First-principles data

* Al4AsGa4Sb7 (Cm), substitutional Cd impurity at the Ga site (CdGa) (site 2 of 4), dopant: Cd, 25%: SCAN calculated gap between filled and empty levels 0.000 eV
* Ba3O9Sc2Ta (P-3m1), neutral interstitial Ta (Ta_{i}), 30-atom simulation cell: PBEsol density of states within about 0.4 eV of the Fermi level 0.135 states/eV per atom
* GeZr2 (100) surface (I4/mmm), slab thickness = 3.9 Å: HSE06 calculated band gap 0.00 eV
* antifluorite Mg2Si, substitutional Ga impurity at the Mg site (GaMg), site fraction 1/16: PET-OMAD-S (machine-learned potential) substitution energy 0.68 eV
* Ag5Cu3 (P4/mmm): r2SCAN density of states within about 0.4 eV of the Fermi level 0.281 states/eV per atom
* Zr3NO (R-3), (0001) surface, 20.8 Å film: HSE06 calculated band gap 0.00 eV
* Cd2Hg3S3Se2 (Imm2), (010) surface, 4.2 Å film: HSE06 calculated smallest direct gap 2.172 eV
* Ca2LaY (P4mm), (110) surface, 7.9 Å film: PBEsol density of states within about 0.2 eV of the Fermi level 1.470 states/eV per atom
* AsLa2Pd (Cmcm): rMS-RPBEl density of states within about 0.2 eV of the Fermi level 0.643 states/eV per atom
* Co4FeNi4 (001) surface (I4/mmm), slab thickness = 5.2 Å: r2SCAN mean distance to the nearest neighbour 2.440 Å, distance between the film's outermost nuclei 3.608 Å, shortest distance between two atoms 2.431 Å
* CaO3Ti (10-11) surface (R-3), slab thickness = 4.4 Å: PBEsol electron affinity 1.54 eV
* RbKGe2H6 (Pm): LDA volume 15.4 Å³ per atom
* Sc6SbSe5 (C2/m), (010) surface, 17.4 Å film: r2SCAN calculated band gap 0.00 eV
* Ga5In3S4Se4 (Pm), two-dimensional crystal, 2 layers thick: r2SCAN (remark: doubtful) electron affinity 4.02 eV
* TlIn4I5 (C2/m): PBEsol lattice constant a 8.350 Å, lattice constant b 4.821 Å, lattice constant c 19.89 Å
* SSe5W3 (Cm): HSE06+D3(BJ) calculated band gap 1.48 eV
* CoGe4Ni (Fmmm), neutral vacancy on the Ni sublattice (VNi), 24-atom simulation cell: HSE06 density of states within about 0.4 eV of the Fermi level 0.284 states/eV per atom
* LaNi2In (R-3m), (11-20) surface, 4.4 Å film: r2SCAN mean distance to the nearest neighbour 2.536 Å, distance between the film's outermost nuclei 2.785 Å, shortest distance between two atoms 2.436 Å
* In2AlPAs2 (P3m1), neutral P vacancy (next to 3 Al and 1 In), 48-atom cell: LDA (remark: doubtful: the moment doesn't fit the electron count, so bands are partly filled on this k-mesh) net spin moment of the cell 0.773 μB, largest spin moment on one atom 0.146 μB
* AlGaO16P4Sr2 (C2/m): SevenNet-0 (machine-learned potential) highest zone-centre vibration of the computed cell 981.2 cm⁻¹, energy of mixing from SrGaP2O8 and SrAlP2O8 in the C2/m structure 0.779 meV/atom
* SeTeTlY (P-6m2), neutral vacancy on the Se sublattice (VSe), 32-atom simulation cell, with respect to the elemental phases: PBEsol formation energy 3.91 eV
* Al6CoGe2 (P31m): vdW-DF2 density of states within about 0.4 eV of the Fermi level 0.288 states/eV per atom
* CoPSc (Pnma), neutral vacancy on the Sc sublattice (VSc), 24-atom simulation cell: r2SCAN density of states within about 0.4 eV of the Fermi level 0.676 states/eV per atom
* AgAlCoTi (P4mm), neutral Al antisite on the Ag site (AlAg), 32-atom simulation cell, with respect to the elemental phases: AM05 (remark: doubtful: it includes the strain energy of another functional's geometry) formation energy -0.14 eV